strontium palladium bismuth antimonide Sr₄Pd₈Bi₃Sb (Fmm2) by vdW-DF-C09 (remark: doubtful: it includes the strain energy of another functional's geometry) -> energy of mixing from SrPd2Bi and SrPd2Sb in the Pmmn structure 0.746 meV/atom